Computed values

formula  symmetry  theory  remark  result
MgHg3Te4  Pmn2_1  r2SCAN+rVV10 and r2SCAN  signs depend on the cell's orientation  piezoelectric strain coefficient (d15) -7.5 pC/N; piezoelectric strain coefficient (d24) -7.6 pC/N; piezoelectric strain coefficient (d31) -1.9 pC/N; piezoelectric strain coefficient (d32) -2.1 pC/N; piezoelectric strain coefficient (d33) 2.6 pC/N
C4H10Hg2O6P2  P21/c  HSE  -  electronic permittivity 3.03; refractive index 1.74; birefringence 0.159; reflectance below the gap 0.073; electronic polarisability 23.7 Å³ per formula unit
Rb2Al2Si3O10  Fdd2  r²SCAN  -  rms displacement at 298 K (Si, a) 0.089 Å; rms displacement at 298 K (Si, b) 0.087 Å; rms displacement at 298 K (Si, c) 0.083 Å; rms displacement at 298 K (O, a) 0.121 Å; rms displacement at 298 K (O, b) 0.115 Å; rms displacement at 298 K (O, c) 0.119 Å
DyRu2Ge2  I4/mmm  r²SCAN  -  highest phonon frequency 297 cm-1; mean phonon frequency 174 cm-1; Debye temperature of the mean phonon frequency 334 K; widest phonon gap 0 cm-1; zero point energy 32.4 meV/atom; isochoric specific heat at 298 K 0.228 J/(g K)